{"compound": "amorphous Al2O3 with 7.2 OH groups/nm²", "system": "N atom (bonded to 2 C and Ta, and to Al of the surface) of intact adsorbed Ta(NMe2)5, adsorbate coverage of 0.45 per nm²", "method": "r2SCAN on r2SCAN+rVV10 geometries", "remark": "one small patch, and a learned potential made the glass; the surface is metastable, as it has a lower form; partly dissociated, with a bond stretched by over 18%; at best metastable, as a reacted form is lower; a bond of the surface opens", "net Bader charge of the nitrogen atom in the ground state [e]": -1.39, "net Bader charge of the core-ionized nitrogen atom, core-hole charge included [e]": -1.26, "screening electrons gained by the adsorbate with the core hole (Bader count, which overstates charge transfer)": 0.12}
{"compound": "bare Si(100) slab with p(2×2) dimer buckling", "system": "N atom (in C12H29N3Ta; bonded to C and Ta, and to Si of the surface) of reacted Ta(NtBu)(NEt2)3 (split into C12H29N3Ta (on Si) and C4H10N (on Si)), adsorbate coverage of 0.42 per nm²", "method": "r2SCAN on r2SCAN+rVV10 geometries", "remark": "other products may be lower", "net Bader charge of the nitrogen atom in the ground state [e]": -1.60, "net Bader charge of the core-ionized nitrogen atom, core-hole charge included [e]": -1.36, "screening electrons gained by the adsorbate with the core hole (Bader count, which overstates charge transfer)": 0.40}
{"compound": "hydroxylated hexagonal La2O3(0001), with 10.0 OH per nm²", "system": "N atom (in C12H29N3Ta; bonded to 2 C and Ta; one of 2 alike) of the adsorbed product of the step O-H* + Ta(NtBu)(NEt2)3 → O-Ta(NtBu)(NEt2)2* + HNEt2, coverage 0.83 per nm²", "method": "r2SCAN on r2SCAN+rVV10 geometries", "remark": "one of several forms of this termination; the surface is metastable, as it has a lower form; the product may have lower forms", "net Bader charge of the nitrogen atom in the ground state [e]": -1.25, "peak-to-peak variation of the initial-state nitrogen 1s shift among like atoms [eV]": 0.05}
{"compound": "a-HfO2 with F coverage of 6.7 nm⁻²", "system": "N atom (bonded to H and 2 C, and to Hf of the surface; donating an H bond to F) of intact adsorbed HNMe2, adsorbate coverage of 0.84 per nm²", "method": "r2SCAN on r2SCAN+rVV10 geometries", "remark": "one small patch, and a learned potential made the glass; the surface is metastable, as it has a lower form; a bond of the surface opens", "net Bader charge of the nitrogen atom in the ground state [e]": -1.24, "net Bader charge of the core-ionized nitrogen atom, core-hole charge included [e]": -1.22, "screening electrons gained by the adsorbate with the core hole (Bader count, which overstates charge transfer)": 0.15}
{"compound": "zinc blende BN", "system": "Sc at the B position, q = 0", "method": "r²SCAN", "average Bader charge of 4 N atoms 1.9 Å from the defect center [e]": -2.11, "average Bader charge of 11 B atoms 2.6 Å from the defect center [e]": 2.19, "average Bader charge of 4 N atoms 3.0 Å from the defect center [e]": -2.19, "B Bader charge (one atom, 5.1 Å from the defect center) [e]": 2.20}
{"compound": "wurtzite AlN", "space_group": "P63mc", "system": "Ca on Al's site next to Ti on Al's site, charge 0", "method": "r²SCAN", "N Bader charge (one atom, 1.3 Å from the defect center) [e]": -1.96, "N Bader charge (one atom, 2.0 Å from the defect center) [e]": -2.17, "N Bader charge (one atom, 2.7 Å from the defect center) [e]": -2.31, "N Bader charge (one atom, 2.8 Å from the defect center) [e]": -2.31, "Al Bader charge (one atom, 2.8 Å from the defect center) [e]": 2.40, "average Bader charge of 2 N atoms 3.0 Å from the defect center [e]": -2.15}
{"compound": "hydroxylated α-cristobalite SiO2(101) (single silanols, 4.9 OH/nm²)", "system": "N atom (in a molecule with no bond to the surface; bonded to 2 H and C; accepting an H bond from O, donating an H bond to O) of intact adsorbed tBuNH2, adsorbate coverage of 0.61 per nm²", "method": "r2SCAN on r2SCAN+rVV10 geometries", "net Bader charge of the nitrogen atom in the ground state [e]": -1.16, "net Bader charge of the core-ionized nitrogen atom, core-hole charge included [e]": -1.23, "screening electrons gained by the adsorbate with the core hole (Bader count, which overstates charge transfer)": 0.13}